Computed values

We ran ωB97X-D3(BJ) on Ir(Me-amd)(CO)$_2$ + CH$_3$ → Ir(CH$_3$NC(CH$_2$)NCH$_3$)(CO)$_2$ + CH$_4$ in the gas phase (Me-amd: N,N'-dimethylacetamidinate) and found that its Hirshfeld charge on the Ir in the first product is 0.07 e, its C-H distance (new bond in the second product) is 1.10 Å, its C-H Mayer bond order (new bond in the second product) is 1.00 and its Hirshfeld charge on the C in the second product is -0.17 e.